Simulation summary

Within PBEsol, InTaF₆ (No. 166) is found to have an E_f of -2.89 eV atom⁻¹.

TlF (No. 129) (at 0.5 GPa) was studied in HSE06, where its calculated smallest direct gap equals 3.786 eV.

CuAgHgSnS₄ (No. 82) was studied in PET-OMat-S (machine-learned potential), where its aggregate shear-wave velocity VS equals 1.835 km s⁻¹ and its Debye temperature from elastic constants equals 214.4 K.

Within r2SCAN+D4, CuAgSe₄O₁₀ (No. 2) is found to have a hole effective mass (harmonic mean over directions) of 2.602 m₀ and a largest atomic spin magnetic moment of 0.610 μB.

Cd₂Sc₃InO₈ (No. 166) (-3.6% biaxial strain in the (0001) plane) was studied in r2SCAN, where its E_strained − E_unstrained equals 30.24 meV/atom and its mean in-plane stress σ∥ (positive = tensile) equals -10.47 GPa.

Within HSE06, YZrIr₂Al (No. 119) (+2.4% uniaxial strain along [001], other dimensions held) (remark: without LO-TO splitting) is found to have a maximum zone-center phonon frequency (no LO-TO splitting) of 339 cm^-1.

ilmenite CdSnO₃ (No. 148) (-2.4% biaxial strain in the (10-10) plane) was studied in PET-MAD-S 1.6 (machine-learned potential), where its atomic volume equals 12.7 Å^3/atom.

Ba₂Cu₃AgO₄ (No. 12) (+2% uniaxial strain along [010], other dimensions held) was studied in r2SCAN, where its minimum optical phonon frequency ω_min at the Γ point (imaginary modes negative) equals 30.95 cm^-1, its mean electronic dielectric constant ε∞ equals 5.439 and its direction-averaged n(0) equals 2.332.